DFT results

DFT-PBEsol predicts that ScAlN2 (R-3m, no. 166) (using the InAlN2 cell parameters) has a mean nearest-neighbor separation of 2.158 angstrom and an avg. NN distance at the Sc site (6 neighbors) of 2.241 angstrom.

DFT-PBE predicts that Ba2Cu2PSb (P-6m2, no. 187) (biaxially strained by +1% in the (0001) plane) has a DOS near E_F (about ±0.2 eV) of 0.194 states/eV per atom.

GW (G0W0@PBE) gives GaYN2 (P3m1, no. 156) a calculated band gap of 1.31 eV.

AM05 gives InCrCN (P4/mmm, no. 123) a total magnetic moment per atom of 0.60 μB per atom.

DFT-PBEsol gives Pd2Sn (P63/mmc, no. 194) (pressurized to 10 GPa) a volume of 15.6 Å³/atom.

DFT-PBE gives CaCu2O2 (I41/amd, no. 141) (pressurized to 20 GPa) a volume of 11.3 Å³/atom.

HSE06@PBE gives NaLiTa2O6 (R32, no. 155) a calculated band gap of 4.88 eV.

DFT-PBEsol predicts that MoP (P-6m2, no. 187) has a formation energy per atom of -0.76 eV atom⁻¹.

DFT-PBE predicts that W2MoO9 (Cmmm, no. 65) has a frequency of the lowest Γ-point optical mode (negative values denote imaginary frequencies) of -404.2 cm^-1.

CHGNet 0.3.0 (machine-learned potential) predicts that CdZnTe2 (P3m1, no. 156) (biaxially strained by +0.75% in the (0001) plane) has a frequency of the lowest Γ-point optical mode (negative values denote imaginary frequencies) of 17.07 cm^-1.

DFT-PBE gives a sheet of HgNbSeS2 a calculated band gap of 1.38 eV.

PET-MAD-S 1.6 (machine-learned potential) gives Ba2TiSnO6 (P4mm, no. 99) (under biaxial strain of +1% in the (001) plane, other dimensions fixed) an energy relative to the unstrained structure of 3.151 meV/atom and an avg. in-plane stress (+ = tension) of 3.623 GPa.

PBE+D3(BJ) predicts that AuBiAsI (R3m, no. 160) has a frequency of the lowest Γ-point optical mode (negative values denote imaginary frequencies) of 10.97 cm^-1.

rev-vdW-DF2 predicts that AgLi7O4 (Cm) (on the lattice of NaLi7O4) (remark: doubtful) has a hole effective mass (harmonic mean over directions) of 3.405 m_e.

SevenNet-l3i5 (machine-learned potential) gives NaSnS2 (R-3m) a volume of 22.7 Å³/atom.

DFT-PBE gives TaVCrC (P-3m1, no. 164) (pressurized to 6 GPa) a calculated band gap of 0.00 eV.

MACE-MPA-0+D3(BJ) (machine-learned potential) gives anti-Ruddlesden-Popper Ca4Sb2O a frequency of the lowest Γ-point optical mode (negative values denote imaginary frequencies) of 73.74 cm^-1.

DFT (LDA) predicts that Cs2PbCdBr6 (Pmm2) has a largest Pb–ligand distance in the first coordination shell of 2.912 angstrom.

DFT-PBEsol predicts that a sheet of In4Ga2Se5S (+0.75% biaxial strain in its plane) has a mean nearest-neighbor separation of 2.515 angstrom, a vertical distance between the top and bottom atoms of 5.312 angstrom, a shortest In–neighbor distance in the first coordination shell of 2.539 angstrom and a largest In–ligand distance in the first coordination shell of 2.763 angstrom.

GFN1-xTB (tight binding) predicts that Ge3Si (C2/m, no. 12) (under biaxial strain of -3% in the (001) plane, other dimensions fixed) (remark: without LO-TO splitting) has a top zone-centre optical mode of 479 cm^-1.

DFT-PBEsol predicts that PbCdSSe (R3m, no. 160) has a volume of 30.7 Å³/atom.

hybrid DFT (HSE06) gives Na2O (Pn-3m, no. 224) a calculated E_g (direct) of 1.755 eV.

HSE06@PBE gives SnTeSeO8 (P3m1, no. 156) a calculated E_g (direct) of 2.736 eV.

DFT-PBE predicts that NaAgSe (P4/nmm, no. 129) (biaxially strained by +0.75% in the (001) plane) has a volume of 22.8 Å³/atom.